According to r2SCAN+SOC, tetragonal AuPdSn₂Sr(100) surface (space group P4/nmm) (7.0 Å thick layer) has a work function of 3.82 eV.